First-principles data

PBEsol on HSE06 geometries run on bixbyite In2O3 [Ia-3], N on O's site next to N on O's site, charge +1, spin 1/2, about C2 symmetry, nucleus: In with 5 O at 2.11 to 2.24 Å and 1 N at 2.30 Å, 2.3 Å from the atom with the most spin, mean of 2 alike (remark: rough, as it's sensitive to the k-mesh; the isotropic part lacks core polarization) finished: A_iso(¹¹⁵In) = -25.4 MHz, b(¹¹⁵In) (A∥ = a + 2b) = 4.89 MHz
DD-PBE0 on HSE06 geometries run on InGaZnO4 [P2/m], Hf on In's site next to a vacancy of Zn, Ga and Zn ordered in rows, charge 0, spin 1/2, on the In site with 6 O at a mean 2.19 Å, about C1 symmetry, nucleus: In with 6 O at 2.11 to 2.24 Å, 4.75 Å from the atom with the most spin (remark: this charge is never the stable one; the isotropic part lacks core polarization) finished: A_iso(¹¹⁵In) = -8.17 MHz, b(¹¹⁵In) (A∥ = a + 2b) = 0.46 MHz